[r2SCAN-D4//ωB97X-D3(BJ)] gas-phase ion-pair formation e⁻ + InH2(OSiMe3) → InH(OSiMe3)⁺ + H⁻ + e⁻ (remark: not checked against measurements): thermodynamic threshold energy at 0 K = 8.91 eV
[r2SCAN] amorphous mixed oxide of indium, gallium and zinc in the atomic proportions 4:2:3, O atom (bonded to 2 In and 2 Zn; 3.10 Å from the defect) at an O vacancy (charge 0; the missing O was bonded to 2 In and 1 Ga; nearest metals Ga at 1.4 Å, In at 1.8 Å, In at 2.3 Å, Zn at 2.7 Å and Zn at 3.4 Å) (remark: not checked against measurements; a learned potential made the glass; with the core hole its sign may differ): initial-state contribution to the O 1s binding energy shift from the average over O atoms in the defect-free film = -0.19 eV, initial-state O 1s core-level binding energy shift relative to the same atom in the defect-free structure = 0.15 eV
[r2SCAN] O at an interstitial site in amorphous InGaZnO₄ formed by cooling at 270 K/ps, at a site where it rests at charge 0 as a peroxide ion, with O bonded to Ga at 1.90 Å, Ga at 2.04 Å, and O bonded to In at 2.31 Å, Zn at 2.31 Å, In at 2.63 Å (remark: a learned potential made the glass; not checked against measurements, and a related check on crystals missed; a single hole may be bound too weakly; one site in one model): effective electron–electron correlation energy U = -0.27 eV
[r2SCAN+rVV10] amorphous SiO2 with 4.1 OH per nm², reaction [C2H2N3]* + HfCp(NMe2)3 → NMe2* + [C2H2N3]Hf(C5H5)(NMe2)2 (HfCp(NMe2)3 = (cyclopentadienyl)tris(dimethylamido)hafnium) at a full inhibitor layer of 1,2,4-triazole (bound by triazole + OH* → C2H2N3* + H2O; 3.4 per nm²), less one molecule per cell,, 1.45 nm² cell (remark: an unconfirmed saddle; one patch of a glass that a learned potential made; the slab has a lower form): Bader net atomic charge of the reacting Si at the saddle point = 3.29 e, Bader net atomic charge of the reacting Hf at the saddle point = 2.34 e